EV93 run on KH3Cu2S2O10 [C2/m], neutral O vacancy (site 3 of 4), 36-atom cell finished: total magnetic moment per cell = 3.998 μB, maximum atom-resolved spin moment = 0.655 μB
r2SCAN+D4 run on monoclinic Ba2ZnAsSb [No. 11], Se atom occupying an As lattice site, 12.5% Se-doped (remark: doubtful: the moment doesn't fit the electron count, so bands are partly filled on this k-mesh) finished: total magnetic moment per cell = 0.611 μB, maximum atom-resolved spin moment = 0.024 μB
DFT-r2SCAN run on orthorhombic MgVO3 [No. 63], Sb atom occupying a Mg lattice site, 12.5% Sb-doped finished: total magnetic moment per cell = 9 μB, maximum atom-resolved spin moment = 1.335 μB
HISS run on trigonal Ga4Al2P3Sb3 [No. 156], Zn atom occupying a Ga lattice site (site 4 of 4), 1/12 substitution (remark: doubtful) finished: total magnetic moment per cell = 0.000 μB, maximum atom-resolved spin moment = 0.070 μB
r2SCAN+rVV10 run on rhombohedral Zr6CI12 [No. 148], neutral interstitial H, cell size N_atoms = 38 finished: total magnetic moment per cell = 1 μB, maximum atom-resolved spin moment = 0.094 μB
DFT-r2SCAN run on tetragonal SrTiO3 [I4/mcm], Li substituting for Ti, 1 in 8 (remark: doubtful: the moment doesn't fit the electron count, so bands are partly filled on this k-mesh) finished: total magnetic moment per cell = 2.814 μB, maximum atom-resolved spin moment = 0.283 μB
r2SCAN+D3(BJ) run on rhombohedral YLuSc2O6 [No. 146], neutral Sc vacancy (site 2 of 2), cell size N_atoms = 40 finished: total magnetic moment per cell = 3 μB, maximum atom-resolved spin moment = 0.621 μB
DFT-r2SCAN run on monoclinic Mg4Zn4S7Se [No. 6], neutral Zn vacancy (site 4 of 4), cell size N_atoms = 32 finished: total magnetic moment per cell = 2 μB, maximum atom-resolved spin moment = 0.493 μB
DFT-r2SCAN run on SrIr2O6 [P-31m], Fe substituting for Ir, 1 in 6 (remark: doubtful: two programs disagree under PBEsol) finished: total magnetic moment per cell = 5.01 μB
DFT (LDA) run on tetragonal LiYB4H16 [No. 111], neutral interstitial H, cell size N_atoms = 44 finished: total magnetic moment per cell = 1 μB, maximum atom-resolved spin moment = 0.209 μB
DFT-PBEsol run on tetragonal Cs2MoF5 [No. 123], neutral F vacancy (6-fold site), cell size N_atoms = 32 finished: total magnetic moment per cell = 1 μB, maximum atom-resolved spin moment = 2.352 μB
DFT-PBEsol run on cubic Ba2ZrTiO6 [No. 225], neutral Zr-on-Ba antisite defect, cell size N_atoms = 30 (remark: doubtful: the moment doesn't fit the electron count, so bands are partly filled on this k-mesh) finished: total magnetic moment per cell = 1.859 μB, maximum atom-resolved spin moment = 0.358 μB